Computed values

monoclinic Pr3GaTe2 [C2/m, No. 12], temperature: 300 by Boltzmann equation in r²SCAN+rVV10 → ⟨Γ/ω⟩ (phonon BTE, r2SCAN, 300 K) 0.50 %, coherence fraction κC/(κP + κC) at 300 K from r2SCAN BTE calculations 3.00 %
tetragonal Tl2HgSnSe4 [I-42m, No. 121] by Boltzmann equation in r²SCAN+rVV10 → ⟨Γ/ω⟩ (phonon BTE, r2SCAN, 300 K) 11.85 %
Cd4Al6O12S [I-43m] by Boltzmann equation in r²SCAN → ⟨Γ/ω⟩ (phonon BTE, r2SCAN, 300 K) 1.20 %
orthorhombic Sn3Se4 [Pbam, No. 55], temperature: 300 by Boltzmann equation in r²SCAN+rVV10 → ⟨Γ/ω⟩ (phonon BTE, r2SCAN, 300 K) 3.53 %, coherence fraction κC/(κP + κC) at 300 K from r2SCAN BTE calculations 13.77 %